Task: estimate the DFT (r2SCAN) result for La2PdAl7 (P-4m2).
Answer: size of the Pd NMR quadrupolar coupling CQ 49.7 MHz and position of the highest-frequency peak in the palladium NQR spectrum 14.9 MHz

Q: What does r2SCAN+rVV10 give for Cs₃GeAsSe₅ (P2₁/c)?
A: The size of the As NMR quadrupolar coupling CQ is 145 MHz and the position of the highest-frequency peak in the arsenic NQR spectrum is 74.2 MHz.